Computed values

Crystal; System; Method; Remark; QCC C_Q for Zn-67 [MHz]; Electric field gradient asymmetry parameter
underdense amorphous InGaZnO₄ of density 4.75 g/cm³; "Zn atom (bonded to 4 O; 3.43 Å from the defect) at an O vacancy holding one H (charge +1; as H on metal; the missing O was bonded to 1 In, 2 Ga and 1 Zn; nearest metals Ga at 1.9 Å, Ga at 2.2 Å, In at 2.3 Å, Zn at 2.5 Å and Ga at 3.0 Å)"; r2SCAN; "such values missed their lab check; a learned potential made the glass; the sign means little, as η is near 1"; -17.7; 0.97